{"compound": "fourth transition state in the aqueous cleavage of the Si-N bond of SiF3-NHBH2 (a cluster model of SiBN) by water (helped by H3PO4)", "system": "3 further explicit waters, etchant at 1 mol/L, associative path; at this point: Si-N breaks", "method": "B3LYP-D4/C-PCM", "length of the Si–N bond to the leaving group [Å]": 2.357, "modulus of the imaginary frequency ω_i [cm⁻¹]": 180}
{"compound": "intermediate in the aqueous cleavage of the Si-N bond of Si(OH)2F-NHSiH3 (a cluster model of silicon nitride) by H3PO4 with H3O⁺", "system": "3 further explicit waters, etchant at 1 mol/L, its parts already together, associative path; at this point: adduct", "method": "B3LYP-D4/C-PCM", "length of the Si–N bond to the leaving group [Å]": 1.858}
{"compound": "TS1 for H₃PO₄-assisted Si–N hydrolysis of SiF₃-NHSi(OH)₃ (Si3N4 cluster model) in water", "system": "3 further explicit waters, etchant at 1 mol/L, associative path; at this point: Si-O forms", "method": "B3LYP-D4/C-PCM", "length of the Si–N bond to the leaving group [Å]": 1.684, "modulus of the imaginary frequency ω_i [cm⁻¹]": 113, "bond-forming Si–O distance [Å]": 2.326, "angle between the incoming and leaving groups at the reaction center [degrees]": 83}
{"compound": "the third transition state in the aqueous cleavage of the Si-N bond of Si(NH2)2(OH)-NHSiH3 (a cluster model of silicon nitride) by acid hydrolysis with H3O⁺", "system": "6 further explicit waters, etchant at 1 mol/L, associative path; at this point: 2 H transfers", "method": "B3LYP-D4/C-PCM", "length of the Si–N bond to the leaving group [Å]": 1.735, "modulus of the imaginary frequency ω_i [cm⁻¹]": 561}
{"compound": "first intermediate in the aqueous cleavage of the Si-N bond of Si(NH2)2-NH in the ring Si(NH2)2NH(SiH2NH)3 (a cluster model of silicon nitride) by acid hydrolysis with H3O⁺", "system": "3 further explicit waters, etchant at 1 mol/L, associative path; at this point: adduct", "method": "B3LYP-D4/C-PCM", "length of the Si–N bond to the leaving group [Å]": 1.732, "length of the new Si-O bond [Å]": 1.894, "bond angle between the newly attached and departing groups [degrees]": 91}
{"compound": "transition state 3 for Si-N bond scission of SiF₃-N(SiH₃)₂ (cluster model of Si3N4) by H2O in water", "system": "2 further explicit waters, in pure water, associative path; at this point: Si-O breaks and H transfer", "method": "B3LYP-D4/C-PCM", "length of the Si–N bond to the leaving group [Å]": 1.733, "modulus of the imaginary frequency ω_i [cm⁻¹]": 42}
{"compound": "fourth first-order saddle point for rupture of the Si-N bond of the SiF₃-NHSi(NH₂)₃ cluster (a model of silicon nitride) by HF in aqueous solution", "system": "3 further explicit waters, etchant at 1 mol/L, associative path; at this point: Si-N breaks", "method": "B3LYP-D4/C-PCM", "length of the Si–N bond to the leaving group [Å]": 3.035, "modulus of the imaginary frequency ω_i [cm⁻¹]": 55}
{"compound": "third transition state in the aqueous cleavage of the Si-N bond of SiCl(OH)2-NHSiH3 (a cluster model of nitride with leftover Cl) by HO2⁻ (keeping its O-O bond)", "system": "3 further explicit waters, etchant at 1 mol/L, associative path; at this point: H transfer", "method": "B3LYP-D4/C-PCM", "length of the Si–N bond to the leaving group [Å]": 2.014, "modulus of the imaginary frequency ω_i [cm⁻¹]": 489}
{"compound": "transition state of the gas-phase protolysis Si(CH3)3(N(CH3)2) + CH3C(O)OH → Si(CH3)3(OC(CH3)(O)) + HN(CH3)2", "system": "singlet path", "method": "ωB97X-D3(BJ)", "Si-N distance (breaking bond) [Å]": 2.07, "Mayer bond order of the breaking Si–N bond": 0.58, "H-O distance (breaking bond) [Å]": 1.74, "Mayer bond order of the breaking H–O bond": 0.16, "r(Si–O) for the bond being formed [Å]": 1.88, "Mayer bond order of the forming Si-O bond": 0.67}
{"compound": "first intermediate in the aqueous cleavage of the Si-N bond of Si(NH2)3-N(SiH3)2 (a cluster model of silicon nitride) by water (helped by acetic acid)", "system": "3 further explicit waters, etchant at 1 mol/L, associative path; at this point: adduct", "method": "B3LYP-D4/C-PCM", "length of the Si–N bond to the leaving group [Å]": 1.759, "length of the new Si-O bond [Å]": 1.874, "bond angle between the newly attached and departing groups [degrees]": 93}
{"compound": "second transition state in the aqueous cleavage of the Si-N bond of Si(OH)3-NHSi(OH)3 (a cluster model of silicon nitride) by HO2⁻ (keeping its O-O bond)", "system": "3 further explicit waters, etchant at 1 mol/L, associative path; at this point: H transfer", "method": "B3LYP-D4/C-PCM", "length of the Si–N bond to the leaving group [Å]": 1.918, "modulus of the imaginary frequency ω_i [cm⁻¹]": 951}
{"compound": "third intermediate in the aqueous cleavage of the Si-N bond of Si(OSi(OH)3)(OH)2-NHSiH3 (a cluster model of nitride with silica on it) by F⁻ with NH4⁺", "system": "3 further explicit waters, etchant at 1 mol/L, its parts already together, associative path; at this point: adduct", "method": "B3LYP-D4/C-PCM", "length of the Si–N bond to the leaving group [Å]": 2.110, "length of the new Si-F bond [Å]": 1.741, "bond angle between the newly attached and departing groups [degrees]": 174}
{"compound": "the first intermediate in the aqueous cleavage of the Si-N bond of Si(NH2)2-NH in the ring Si(NH2)2NH(SiH2NH)3 (a cluster model of silicon nitride) by F⁻", "system": "3 further explicit waters, etchant at 1 mol/L, associative path; at this point: adduct", "method": "B3LYP-D4/C-PCM", "length of the Si–N bond to the leaving group [Å]": 1.742, "length of the new Si-F bond [Å]": 2.001, "bond angle between the newly attached and departing groups [degrees]": 82}
{"compound": "the sixth transition state in the aqueous cleavage of the Si-N bond of Si(NH2)2(OH)-NHSiH3 (a cluster model of silicon nitride) by acid hydrolysis with H3O⁺", "system": "4 further explicit waters, etchant at 1 mol/L, associative path; at this point: Si-N breaks", "method": "B3LYP-D4/C-PCM", "length of the Si–N bond to the leaving group [Å]": 2.940, "modulus of the imaginary frequency ω_i [cm⁻¹]": 64}
{"compound": "the sixth transition state in the aqueous cleavage of the Si-N bond of SiF2-NH in the ring SiF2NH(SiH2NH)2 (a cluster model of silicon nitride) by water (helped by H3PO4)", "system": "3 further explicit waters, etchant at 1 mol/L, associative path; at this point: H transfer", "method": "B3LYP-D4/C-PCM", "length of the Si–N bond to the leaving group [Å]": 1.793, "modulus of the imaginary frequency ω_i [cm⁻¹]": 965}
{"compound": "the gas-phase protolysis SiBr4 + HN(CH3)2 → SiBr3N(CH3)2 + HBr", "method": "ωB97X-D3(BJ)", "length of the newly formed Si–N bond in the first product [Å]": 1.69, "Mayer's bond order for the new silicon-nitrogen bond in the first-listed product": 1.29, "Hirshfeld atomic charge of silicon in product 1 [e]": 0.32, "H-Br bond length in the second product (bond formed by the reaction) [Å]": 1.42, "Mayer bond order (MBO) of the newly formed H–Br bond in the second product": 0.99}
{"compound": "second transition state in the aqueous cleavage of the Si-N bond of SiCl(OH)2-NHSiH3 (a cluster model of nitride with leftover Cl) by water (helped by NH3)", "system": "3 further explicit waters, etchant at 1 mol/L, associative path; at this point: H transfer", "method": "B3LYP-D4/C-PCM", "length of the Si–N bond to the leaving group [Å]": 1.901, "modulus of the imaginary frequency ω_i [cm⁻¹]": 986}